the gas-phase dissociation GeCl2(C2H4) → GeCl(C2H4) + Cl
functional: PBE0-D3(BJ)//ωB97X-D3(BJ)
remark: not checked against measurements
BDE(0 K): 3.54 eV

dissociation of gaseous BH(CO) into BH and CO
functional: r2SCAN-D4//ωB97X-D3(BJ)
remark: not checked against measurements
BDE(0 K): 2.84 eV

cleavage of the MoO2H–H bond in gas-phase MoO2H2
functional: CCSD(T)//ωB97X-D3(BJ)
remark: not checked against measurements; some of this molecule's thresholds have a large triples correction
BDE(0 K): 3.04 eV

gas-phase dissociation SnPhCl3 → SnPhCl2 + Cl
functional: B2GP-PLYP-D3(BJ)//ωB97X-D3(BJ)
remark: not checked against measurements
BDE(0 K): 3.70 eV